beta-silver aluminate
functional: HSE06
ΔE_f: -2.03 eV per atom

barium yttrium zirconium oxide Ba2YZrO6 (#12)
functional: OFR2
remark: doubtful: the average over energy may be far from the value at the Fermi level itself, and can even change the other way
electronic density of states near the Fermi level (within about 0.2 eV): 1.032 states/eV per atom

scandium silver chromium oxide ScAgCr2O8 (#119), P = 8 GPa
functional: MACE-MPA-0 (machine-learned potential)
volume: 12.1 Å^3/atom

α-gallium oxide
functional: HSE06
calculated energy band gap: 4.52 eV
lab value: band gap = 5.1 eV (α, corundum)

tetragonal lanthanum vanadate
functional: SOGGA
calculated minimum vertical band gap: 3.055 eV

Rh-Zn compound Rh3Zn (#44), biaxial ε_∥ = -0.75%, (100) plane
functional: PET-MAD-S 1.6 (machine-learned potential)
volume: 13.5 Å^3/atom

β-HgS (F-43m), +1.5% biaxial strain in the (001) plane
functional: Stillinger-Weber (force field)
E_strain: 2.766 meV/atom
mean in-plane stress σ_∥ (positive = tensile): 1.164 GPa

NaP3O8 (#12), under uniaxial strain of -3% in the [001] direction
functional: GLLB-SC
calculated minimum vertical band gap: 8.402 eV